{"compound": "GdAlO3 perovskite", "space_group": "Pnma", "method": "r²SCAN", "formation enthalpy [eV atom⁻¹]": -3.58, "observed": "formation enthalpy = -1785 kJ/mol (perovskite, 298 K)"}